crystal & symmetry & system & method & remark & result \\
\hline
monoclinic Mg2GaAl2 & P2/m & (001) slab, film thickness 6.9 Å & DFT-HSE06 & - & calculated band gap 0.0 eV \\
cobalt distannide (CoSn2) & - & (100) thin film, ≈13 Å thick, Sn → Zr substitution at the outermost Sn sites & DFT-r2SCAN & - & density of states within about 0.2 eV of the Fermi level 0.668 states/eV per atom \\
cubic Pt7Cu & Fm-3m & aluminum at the platinum position (AlPt) (next to 12 Pt), sublattice concentration 1/28 & DFT-PBEsol & - & density of states within about 0.4 eV of the Fermi level 1.050 states/eV per atom \\
InAl4P2As3 & Imm2 & - & PBEsol+D3(BJ) & - & hole mass (harmonic mean over directions) 0.263 m_e \\
monoclinic SnGe3S2Te2 & Pm & antimony at the germanium position (SbGe) (next to 1 S), sublattice concentration 1/12 & DFT (LDA) & doubtful: it includes the strain energy of another functional's geometry & substitution energy 0.5 eV \\
HfTaS2Se2 & Cm & sheet, 2 layers & r²SCAN+D3(BJ) & - & density of states within about 0.2 eV of the Fermi level 0.372 states/eV per atom \\
Hf4Ti2SiGe3 & Amm2 & - & DFT-r2SCAN & - & mean distance from Ge to its 9 nearest neighbours 2.735 Å \\
rhombohedral Ca2LaFeO6 & R-3 & neutral antisite lanthanum on the calcium sublattice (LaCa), 40-atom simulation cell & DFT-r2SCAN & not the ground state & net spin moment of the cell 11 μB; largest spin moment on one atom 2.493 μB \\